Simulation summary

Crystal, Space group, System, Functional, Remark, Result
monoclinic hafnium oxide, P2_1/c, "Lu substitutional on Hf paired with an O monovacancy, charge 0, spin 1/2, on the O site with 3 Hf at a mean 2.08 Å, about C1 symmetry, nucleus: O with 3 Hf at 2.10 to 2.26 Å and 1 Lu at 2.27 Å, 4.48 Å from the atom with the most spin", DFT-HSE06, -, isotropic ¹⁷O hyperfine coupling a -10.4 MHz; axial ¹⁷O hyperfine coupling b (A∥ = a + 2b) -3.73 MHz; quadrupole coupling eQVzz/h of ¹⁷O 1.52 MHz; field-gradient asymmetry η 0.22; net spin on the atom (in its Voronoi cell) 0.050 electrons; net s spin on the atom (in its PAW sphere) 0.001 electrons
SiH2CH3 adsorbed on Si-terminated tetragonal WSi2(112) precovered with 4.8 CH3 per nm², -, 1.24 nm² cell, r2SCAN+rVV10//rev-vdW-DF2, the same calculation in rev-vdW-DF2 missed its lab check on clean surfaces; the surface itself rearranges, "formation energy (against CH4(g), SiH4(g) and H2(g)) 0.01 eV"
zinc-blende GaP, F-43m, "Si on Ga's site next to a vacancy of Ga, in its lowest form at each charge", DFT-HSE06, it may have changed its form; not checked against measurements, transition level above the valence band top at -2% biaxial strain in the (001) plane in the most favourable orientation (-1/-2) 0.849 eV
intermediate in the aqueous cleavage of the Si-O bond of Si(GeH3)3-OH (a cluster model of SiGe) by OH⁻, -, "3 further explicit waters, etchant at 1 mol/L, associative path; at this point: adduct", B3LYP-D4/C-PCM, -, Si-O distance (bond to the leaving group) 1.716 Å
normal spinel magnesium aluminate, -, Sb substitutional on Mg, DD-RSH-CAM, -, zero phonon line (electron capture at charge +2) 4.91 eV; relaxation energy (electron capture at charge +2) 1.42 eV; mean phonon energy (electron capture at charge +2) 89 meV; lower bound on the Huang Rhys factor (electron capture at charge +2) 15.9; classical barrier to nonradiative capture (electron capture at charge +2) 2.15 eV; emission peak if radiative (electron capture at charge +2) 3.49 eV
(101) surface of α-cristobalite SiO2 with 4.9 Q³ silanols/nm², -, "band of the Hf-N stretch of NH bonded to Hf and N (mixed with the motion of the slab's own bonds; one mode per cell) at the reacting site after the step O-HfCl3* + Me2NNH2 → O-HfCl2(NHNMe2)* + HCl (earlier: HfCl4 binds at O-H and loses Cl as HCl), simulation cell of 1.6 nm²", r2SCAN+rVV10, "the product may have lower forms; less sure, as it couples to atoms that were held", share of the named motion in the band 49 %
reaction Co(acac)3* → Co(CH3C(O)CHC(CH2)O)(acac)2* + H* on Co/Si-terminated CoSi(100) precovered with 2.6 CH3 per nm², -, "1.56 nm² cell, acac: acetylacetonate", rev-vdW-DF2, -, C-H distance in the transition state (breaking bond) 1.66 Å; magnitude of the transition state's imaginary frequency (rigid slab) 628 cm-1; net Bader charge on the adsorbate in the transition state -1.21 e; zero-point correction to the forward barrier -0.11 eV
diffusion of the pair of substitutional As and a vacancy on Si sites in bulk MnP-type NiSi, -, -, DFT-PBEsol, not checked against measurements, migration barrier 1.58 eV